Formula; Space group; Case; Method; Remark; Result
Ge(001)-2×1 with all other surface sites capped by Cl; -; band of the Ge-Si stretch of SiH3 bonded to Ge (one mode per cell) at the reacting site after the step SiH4(g) → SiH3* + H* (at the two atoms of one dimer (bare Ge and bare Ge)), slab model with a cell area of 2.6 nm²; r2SCAN+rVV10; the product may have lower forms; "⟨d⟩ of the stretching bonds 2.397 angstrom; bond-projected interatomic force constant in Cartesian coordinates 8.0 eV/Å²"
amorphous In-Ga mixed oxide with a molar In-to-Ga ratio of 1:5; -; "Ga atom (neighbours O at 1.90, 1.90, 1.95 and 2.05 Å; H at 1.66 Å; nearest metal Ga at 2.86 Å; 1.66 Å from the defect) at an O vacancy holding two H (charge 0; as two H on metals; the missing O was bonded to 3 Ga; nearest metals Ga at 2.0 Å, Ga at 2.1 Å, Ga at 2.5 Å, Ga at 3.4 Å and In at 3.5 Å)"; DFT (r2SCAN); "not checked against measurements; a learned potential made the glass; with the core hole its sign may differ"; "initial-state Ga 1s core-level binding energy shift relative to the Ga average in the defect-free film -0.07 eV; defect-induced initial-state shift in the Ga 1s binding energy of the same atom -0.12 eV"
4H-silicon carbide; -; pair made of substitutional Mg on the Si site and substitutional P on the Si site, 4H polytype, charge 0, spin 1/2, on the quasi-cubic site of Si and the quasi-cubic site of Si, about C1 symmetry, nucleus: Mg with 4 C at 2.06 to 2.19 Å, part of the defect, 2.19 Å from the atom with the most spin; PBEsol on HSE06 geometries; -; "²⁵Mg nuclear quadrupole coupling constant 12.3 MHz; site spin magnetisation (Voronoi-cell integration) 0.042 electrons"
Si₂Cl₆ adsorbed on GaN(0001) with NH₂ on 3/4 of the top Ga atoms and NH₃ on the remaining 1/4; -; coverage 0.95 × 10¹⁴ cm⁻², molecular state; RPBE-D3//r2SCAN+rVV10; "not checked against measurements; the slab has an unscreened polarization field; at best metastable, as a reacted form is lower in r2SCAN+rVV10"; energy of adsorption, negative when adsorption is favorable -0.46 eV
fluorine-on-oxygen substitutional defect in Ga₂O₃ (amorphous); -; average over sites; hybrid DFT (HSE06); "a learned potential made the glass; not checked against measurements"; (+1/−1) CTL below the CBM 0.01 eV
a-InGaZnO₄ model prepared by cooling at 3 K/ps; -; "O atom (bonded to 1 Ga and 2 Zn; 2.83 Å from the defect) at an O vacancy holding one H (charge -1; as H on metal; the missing O was bonded to 2 Ga and 2 Zn; nearest metals Ga at 1.6 Å, Zn at 1.7 Å, Zn at 2.0 Å, Ga at 2.5 Å and Zn at 3.4 Å)"; DFT (r2SCAN); "such values missed their lab check; a learned potential made the glass; it may ionize in a larger cell; metals trap two of the electrons, and in HSE06 such forms are almost never as stable as charge +1"; "NQCC C_Q for ¹⁷O 4.44 MHz; quadrupolar asymmetry 0.17"
gaseous Mg(OH)(hfac); -; name: (hexafluoroacetylacetonato)(hydroxo)magnesium; ωB97M-V//ωB97X-D3(BJ); -; "C 2p character of the excess-electron orbital in the relaxed anion 62 %; O 2p character of the excess-electron orbital in the relaxed anion 28 %; F 2p character of the excess-electron orbital in the relaxed anion 5 %; fraction of the relaxed anion's excess-electron orbital outside the occupied free-atom shells 4 %; root-mean-square (RMS) radius of the orbital occupied by the extra electron in the geometry-optimized anion 2.0 angstrom"
P42/nmc ZrO₂ containing 3.12 cation% Ca, compensating O vacancies on 1.56% and further uncompensated O vacancies on 3.12% of the O sites; -; unstressed, disorder represented by a single Zr₃₁CaO₆₁ quasirandom cell; HSE06 on r2SCAN+rVV10 geometries; not checked against measurements; "E_HOMO − E_HOMO(polar Pca2_1 phase), anion-aligned 0.72 eV; CBO with respect to the polar Pca21 phase, aligned at the anions 0.39 eV"
rhombohedral lanthanum aluminate; R3̄c, no. 167; substitutional Sn on the Al site, energetically preferred configuration in each charge state; hybrid DFT (HSE06); "rough, as the host's stress is far from linear; not checked against measurements"; "min eig(Pij), elastic dipole tensor, q = -1, EF − E_VBM = 0 (positive for expansion) 14.1 eV; intermediate principal component of the defect elastic dipole in charge state -1, Fermi energy at the valence-band maximum, positive for a defect that expands the host 26.7 eV; maximum eigenvalue of the elastic dipole tensor Pij for q = -1 and EF = E_VBM (positive = expansive) 48.7 eV"
cubic zinc telluride; -; substitutional Ni on the Zn site, energetically preferred configuration in each charge state; DD-r2SCAN; not checked against measurements; "min eig(Pij), elastic dipole tensor, q = -1, EF − E_VBM = 0 (positive for expansion) -3.9 eV; intermediate principal component of the defect elastic dipole in charge state -1, Fermi energy at the valence-band maximum, positive for a defect that expands the host -2.1 eV; maximum eigenvalue of the elastic dipole tensor Pij for q = -1 and EF = E_VBM (positive = expansive) -2.1 eV"
O interstitial near the o-Hf₀.₅Zr₀.₅O₂(100)/a-SiO₂ interface; -; 1.6 Å into the orthorhombic Hf0.5Zr0.5O2 from interface 2, bonded to 2 Hf + 1 O + 1 Zr at charge +2, bonded to 1 Hf + 2 Zr at charge -2; hybrid DFT (HSE06); "one site in one model; the defect moves or rebonds away from this site; this method missed its lab check"; A_iso(17O) of the atom with the highest spin population, q = -1 -40.6 MHz
SiN(CH₃)₂ on Co/Si-terminated CoSi₂(110); -; -; rev-vdW-DF2; -; "minimum bond length from adsorbed-species silicon to surface cobalt 2.53 angstrom; shortest silicon-silicon bond from adsorbate to surface 2.62 angstrom; d_C–N of the adsorbed species 1.45 angstrom; d_N–Si of the adsorbed species 1.72 angstrom"
tetragonal P42/nmc HfO₂ with Al and Nb substituting 6.25% and 6.25% of the cations, respectively; -; εxx = εyy = -2% referred to the polar phase's (001) plane, this phase's own lowest-energy orientation, one SQS realization, Hf₂₈Al₂Nb₂O₆₄; DFT (LDA); "the same calculation in r2SCAN+rVV10 missed its lab check; the tetragonal cell is distorted, and is tetragonal only on average"; ΔE vs. polar Pca21 film 26.3 meV per formula unit
N at a subsurface interstitial site of Nb(110); -; 1.6 N atoms/nm², lowest-energy site 2.15–4.3 Å below the surface; rev-vdW-DF2; -; "h_N above the clean-surface top atomic plane -3.36 angstrom; nearest-neighbor N–Nb distance 2.04 angstrom; AIM atomic charge q_N -1.63 e"
a (111) superlattice of rock-salt MgO and CaO; -; 2 and 2 cation planes in turn, stress-free, space group R-3m, pseudocubic axes a ≤ b ≤ c, single domain at 0 K and fixed strain; r2SCAN+rVV10 with PBEsol's Born charges and ε∞; "not checked against measurements; r2SCAN+rVV10 misses the rise in permittivity seen in real (Be,Mg)O films"; "relative permittivity perpendicular to the layers, evaluated between ±1 MV/cm 12.7; field-induced out-of-plane polarization at 1 MV/cm 1.03 μC cm⁻²; stored energy density at an out-of-plane field of 1 MV/cm 0.51 J/cm³"
amorphous In-Zn mixed oxide with a molar In-to-Zn ratio of 2:1; -; "Zn atom (bonded to 4 O; 3.76 Å from the defect) at an O vacancy with one H 2.5 Å away (charge -1; as H on metal; the missing O was bonded to 4 In; the metals nearest to the vacant site are In at 1.6 Å, In at 1.9 Å, In at 2.4 Å, In at 2.6 Å and Zn at 3.6 Å)"; LAK on r2SCAN geometries; "such values missed their lab check; a learned potential made the glass; it may ionize in a larger cell; metals trap two of the electrons, and in HSE06 such forms are almost never as stable as charge +1"; ⁶⁷Zn C_Q 24.9 MHz
CuAl₂ (copper dialuminide); I4/mcm, no. 140; freestanding 0.8 nm (100) film, 8 atomic layers, Al termination on both faces, as-cut d12 = 1.09 Å to the subsurface Al layer, ordered O overlayer on the top face, coverage 3.5 atoms nm⁻², T = 300 K, I ∥ [001]; PBEsol on rescaled r2SCAN geometries; "not checked against measurements; partly reconstructed from the ideal cut"; "ballistic conductance per unit width for a Fermi level shift of -0.2 eV 5.68 G₀/nm; ballistic conductance per unit width for a Fermi level shift of -0.1 eV 4.70 G₀/nm; ballistic conductance per unit width for a Fermi level shift of +0.1 eV 5.12 G₀/nm; ballistic conductance per unit width for a Fermi level shift of +0.2 eV 4.94 G₀/nm"
hydroxylated monoclinic HfO2(-111), with 2.3 terminal OH and 2.3 bridging OH per nm²; -; reaction O-H* + AsCl3 → O-AsCl2* + HCl (first ligand exchange), 1.31 nm² cell; r2SCAN+rVV10; "the reference surface relaxed to a lower form; the surface rearranged as it relaxed"; "TS bond length of the new H-Cl bond 1.52 angstrom; TS bond length of the new As-O bond 1.73 angstrom; saddle-point distance R(O···H) of the bond broken in the reaction 1.26 angstrom; saddle-point distance R(As···Cl) of the bond broken in the reaction 2.91 angstrom; lower bound on the imaginary frequency of the transition state 362 1/cm"
bare (111)-oriented iridium surface; -; ordered monolayer of the phosphonic acid C7H9O3P (R-PO(OH)2 → RPO3H* + ½ H2, R = benzyl), grafting density 5.24 molecules/nm², 2 per simulation cell; rev-vdW-DF2; "this kind of calculation missed its lab check; such changes were mostly too negative"; WF shift vs. uncoated substrate -2.31 eV
NbOI₂-type monolayer NbOI₂; -; at +2% strain along the halogen-bridged axis with the other axis held, uniform polarization reversal at fixed lattice, at the transition state; r2SCAN+rVV10; not checked against measurements; "distance from 6-fold coordinated niobium to the nearest oxygen atom 1.84 angstrom; longest Nb–O bond length (6-fold coordinated Nb) 2.05 angstrom; distance from 6-fold coordinated niobium to the nearest iodine atom 2.78 angstrom; longest Nb–I bond length (6-fold coordinated Nb) 2.91 angstrom"
HfF₄ (amorphous); -; ligand transfer F* + SiBr4 → Br* + SiFBr3, which hands Br to a top Hf atom (originally bonded to 6 F), in-plane supercell area: 1.39 nm2; transition-state theory on rev-vdW-DF2//r2SCAN+rVV10; "r2SCAN+rVV10 missed its lab check on barriers; one site of one small amorphous model"; "log10 of the reaction rate per free site (s⁻¹) from the gas at 1 Torr and 150 °C -4.7; log10 of the reaction rate per free site (s⁻¹) from the gas at 1 Torr and 250 °C -3.9; log10 of the reaction rate per free site (s⁻¹) from the gas at 1 Torr and 350 °C -3.4; log10 of the rate coefficient in s⁻¹ for crossing the activation barrier from the adsorbed state, 150 °C 3.8; log10 of the rate coefficient in s⁻¹ for crossing the activation barrier from the adsorbed state, 250 °C 5.3; log10 of the rate coefficient in s⁻¹ for crossing the activation barrier from the adsorbed state, 350 °C 6.4"
H₂ on TaSi₂(101̄2) with Si termination and an H precoverage of 15.7 per nm²; -; periodic surface cell of 1.53 square nanometres; r2SCAN+rVV10//rev-vdW-DF2; "the same calculation in rev-vdW-DF2 missed its lab check on clean surfaces; the surface itself rearranges; the layer rearranges into a lower form than its reference; the search may have missed a lower arrangement of the layer"; "Ead (negative = bound) -0.05 eV; E_ads − E_ads(clean surface), positive if weaker 0.00 eV"
Si(111) slab with every first-layer Si singly terminated by F; -; "surface Si atom (bonded to 3 Si, and to Cl of the adsorbate; 1.6 Å below the adsorbate-free surface's top heavy atom) beside reacted AlMe2Cl (turned into C2H6AlClF (with F from the slab, on Si)), coverage = 0.87/nm2"; r2SCAN+rVV10; "an idealized termination; other products may be lower"; "shortest Si-Si bond distance 2.33 angstrom; longest Si–Si bond length 2.35 angstrom; Si–Cl bond length to the adsorbate 2.14 angstrom"
corundum (alumina); -; pair made of substitutional Ge on the Al site and a vacant O site, total magnetization (μB): 0 for q = +3, 1 for q = +2, metastable minimum for q = +3; DD-r2SCAN; "one charge is never the lowest (negative U); the pair isn't bound at some charges; such values missed their lab check"; "vertical PL energy, conduction band electron captured by the defect at q = +3 4.96 eV; vertical photoionization energy for electron emission from charge state +2 8.64 eV; Eem^vert (h⁺ capture, initial q = +2) 1.51 eV; vertical valence-band-to-defect transition energy, initial charge +3 5.19 eV"